Within r²SCAN, Mn1 Ni1 O6 Ti2 (R3) (remark: not the ground state) is found to have a net magnetic moment μ of 0.70 μB/atom.
dhcp Co(0001) (P6₃/mmc) (13.9 Å thin film) was studied in LDA, where its net magnetic moment μ equals 1.57 μB/atom.
Within PBE, Ni1 Pd1(112̄0) (R3̄m) (8.1 Å thin film) is found to have a net magnetic moment μ of 0.54 μB/atom.
C1 Cr1 N1 Zr1(112̄0) (P3m1) (4.5 Å thin film) was studied in PBEsol, where its net magnetic moment μ equals 0.13 μB/atom.
Within PBEsol, TiVO4 (I-4m2) is found to have a net magnetic moment μ of 0.16 μB/atom.
Within RPBE, Mo1 Ru3 (Fm3̄m) is found to have a net magnetic moment μ of 0.63 μB/atom.
A 2D slab of Cr1 Nb1 S4 was studied in HSEsol, where its net magnetic moment μ equals 0.49 μB/atom.
Within PBEsol, a slab cut parallel to the (101̄0) plane of Ti (roughly 14 Å in thickness, outermost Ti sites occupied by Nb) is found to have a net magnetic moment μ of 0.00 μB/atom.